Simulation summary

Ru(10-11)/Cu(110) interface, lattice match 4 / r²SCAN+rVV10 / work of separation W_sep: 3.81 J/m² / minimum interfacial distance: 2.34 angstrom / work function difference (Ru minus Cu): 0.457 eV
ZnTe(110)/RbTmO2(0001) interface, lattice match 2 / r²SCAN+rVV10 / work of separation W_sep: 0.241 J/m² / minimum interfacial distance: 3.67 angstrom / interface dipole potential: 1.80 eV